Computed values

We ran rMS-RPBEl on Ta4SiCN2 (Pmm2) (remark: doubtful: the average over energy may be far from the value at the Fermi level itself, and can even change the other way) and found that its density of states within about 0.2 eV of the Fermi level is 0.314 states/eV per atom.

We ran DFT (r2SCAN) on Al₂MgO₄ spinel (Fd-3m) (uniaxial [111] strain of -4.5%) and found that its energy relative to the unstrained cell is 23.20 meV/atom and its uniaxial stress, positive in tension is -17.15 GPa.